When a neutral Se interstitial in Ba2ZnSe3 (Pnma) (48-atom cell, from the pure elements) is calculated with PET-MAD-S 1.6 (machine-learned potential), the defect formation energy is 1.5 eV.
When the (11-20) RuTlTeO₆ surface (No. 149) (5.3 Å film) is calculated with PBEsol, the electronic DOS in a window of about ±0.2 eV centered on the Fermi energy is 0.344 states/eV per atom and the largest atomic spin magnetic moment is 0.000 μ_B.
We ran r2SCAN on a substitutional Ga impurity at the Al site (Ga_Al) in CaCuAl (No. 157) (1 in 9) and found that its cell length a is 7.017 Å, its c-axis length is 4.171 Å, its ⟨d⟩ from the doped site to its 6 NNs is 2.770 Å and its per-atom volume change ΔV/V0 is -0.254 %.
We ran PBEsol on Ga3Al5P5As3 (Cm) and found that its Voigt–Reuss–Hill shear modulus is 45.22 GPa, its E_VRH is 114.2 GPa, its νH is 0.263 and its Vickers hardness (empirical model) is 6.828 GPa.
When a neutral Si-on-Ag antisite (site 4 of 4) in CaAg4Al8Si (P4mm) (28-atom cell, from the pure elements) is calculated with r2SCAN, the defect formation energy is 0.2 eV.
When the (0 1 0) SrCa₂Te₃ surface (No. 71) (16.1 Å film) is calculated with r2SCAN+D3(BJ)-ATM, the surface energy γ is 0.4 J/m^2.
When a slab cut parallel to the (100) plane of Au₂Ag₃ (about 10 Å thick) is calculated with r2SCAN (remark: doubtful), the electronic DOS in a window of about ±0.2 eV centered on the Fermi energy is 0.242 states/eV per atom.
We ran mBEEF on the (1 1 0) Y₃ScAg₂ surface (No. 123) (10.0 Å film) and found that its WF is 3.2 eV.